DFT results

A 2D sheet of Mo5S7SeTe2 was studied in rMS-RPBEl (remark: doubtful), where its valence band maximum below the vacuum level equals 5.43 eV. Within GGA-PBEsol, a neutral S-on-Pb antisite (site 2 of 3) in Pb3Cd3S5Se in P1 (24-atom cell, from the pure elements) is found to have a defect formation energy of 1.84 eV. Within optB88-vdW, CsRbSr2Sb2 in P4mm is found to have a theoretical VBM–CBM gap of 1.04 eV. Within BLYP, the (110) facet of MgSc2Zn in Fm-3m (7.3 Å film) is found to have an E_vac − E_F of 2.78 eV.